Within r²SCAN, the magnesium hafnium nitride MgHfN2 [Pnma] is found to have an electron–LO-phonon coupling constant αe of 1.15, a polaron binding energy for electrons of 91 meV, a polaron effective mass m*p (electron) of 0.72 m_0, a Fröhlich α (holes) of 1.07, a binding energy of the hole polaron of 85 meV and a hole-polaron mass m_pol of 0.57 m_0.